Computed values

transition-state theory on r2SCAN+rVV10 (no better than guessing on published processes) predicts that the initial uptake of bis(ethylcyclopentadienyl)ruthenium after the inhibitor bis(dimethylamino)dimethylsilane (100 Pa; a full layer wherever it stays) on bare Ru(0001) versus amorphous Al2O3 with 7.2 OH per nm² (precursor at 10 Pa) (remark: this method missed its lab check on sticking probabilities; first steps on ideal surfaces, not a film's selectivity; one patch of a glass that a learned potential made; the slab has a lower form; this approach missed its lab check on selectivity; uptake on Ru(0001) is rough) has a log10[uptake rate on Ru(0001) / uptake rate on Al2O3] at 150 °C of 34.8.